Calculated properties

According to GGA-PBEsol, cubic HfNbMnFe [No. 216] has an elastic constant C44 of 61.66 GPa, a Poisson's ratio (Hill average) of 0.321, a longitudinal speed of sound in a polycrystal of 5.459 km/s, a transverse speed of sound in a polycrystal of 2.801 km/s and an elastic Debye temperature of 383.8 K.
According to HSE, Mn3Se4 [P63/m] has a largest spin moment on one atom of 4.103 μB.
According to PET-MAD-S 1.6 (machine-learned potential), tetragonal BeHgGe<sub>2</sub>As<sub>4</sub> [No. 121] has a lowest optical phonon at the zone centre (negative if imaginary) of 56.28 cm⁻¹.
At the SG4 level, Sn7S2Se2Te3 [R-3m] (-2.4% biaxial strain in the (0001) plane) shows an energy relative to the unstrained cell of 6.448 meV/atom and a mean in-plane stress, positive in tension of -1.562 GPa.
According to GGA-PBEsol, tetragonal Co<sub>2</sub>NiCu [No. 99] has an elastic constant C33 of 277.6 GPa, an elastic constant C44 of 143.0 GPa, a Poisson's ratio (Hill average) of 0.309, a longitudinal speed of sound in a polycrystal of 6.025 km/s, a transverse speed of sound in a polycrystal of 3.164 km/s and an elastic Debye temperature of 479.4 K.
At the GGA-PBEsol level, tetragonal CdFeRh<sub>4</sub>Al<sub>2</sub> [No. 123] shows an elastic constant C13 of 157.9 GPa, an elastic constant C33 of 291.4 GPa, an elastic constant C44 of 111.6 GPa, a largest spin moment on one atom of 3.223 μB, a Poisson's ratio (Hill average) of 0.305 and a longitudinal speed of sound in a polycrystal of 5.850 km/s.
According to HSE, Ba3WO6 [Fm-3m] (at 15 GPa) has a lattice constant a of 8.522 Å, a density of 7.425 g/cm³, a mean distance to the nearest neighbour of 2.160 Å, a shortest distance from W to its first shell of neighbours of 1.882 Å, a longest distance from W to its first shell of neighbours of 1.882 Å and a change in volume of -10.32 %.
At the rev-vdW-DF2 level, orthorhombic LiCaCl<sub>3</sub> [No. 36] shows a calculated band gap of 5.3 eV.